Mn4Fe2PbSi in P-4m2; r²SCAN; electronic density of states near the Fermi level (within about 0.2 eV) 0.620 states/eV per atom; spin polarization near E_F 1.82 %; largest atomic spin magnetic moment 3.210 μ_B
AuAgZn2 in Fm-3m; vdW-DF-cx; electronic density of states near the Fermi level (within about 0.2 eV) 0.231 states/eV per atom; mean Fermi speed 14.69 10⁵ m/s; shear modulus (VRH average) 37.43 GPa; Hill-averaged Young's modulus 103.4 GPa; elastic modulus C11 156.6 GPa; elastic modulus C12 138.9 GPa